According to DFT (r2SCAN), BaAg2Ga (P6_3/mmc) has a states at the Fermi level per eV per atom of its element (Ba 5d) of 0.63, a states at the Fermi level per eV per atom of its element (Ag 4d) of 0.078, a states at the Fermi level per eV per atom of its element (Ga 4s) of 0.050 and a states at the Fermi level per eV per atom of its element (Ga 4p) of 0.97.

According to DFT (r2SCAN), HfTa2Nb (Immm) has a states at the Fermi level per eV per atom of its element (Hf 5d) of 1.02, a states at the Fermi level per eV per atom of its element (Ta 5d) of 1.19 and a states at the Fermi level per eV per atom of its element (Nb 4d) of 1.29.

At the DFT (r2SCAN) level, Sc2CoNi2 (Immm) shows a states at the Fermi level per eV per atom of its element (Sc 3d) of 0.65, a states at the Fermi level per eV per atom of its element (Co 3d) of 0.51 and a states at the Fermi level per eV per atom of its element (Ni 3d) of 0.28.

According to DFT (r2SCAN), ScV3B8 (P6/mmm) has a states at the Fermi level per eV per atom of its element (Sc 3d) of 0.22, a states at the Fermi level per eV per atom of its element (V 3d) of 0.90 and a states at the Fermi level per eV per atom of its element (B 2p) of 0.057.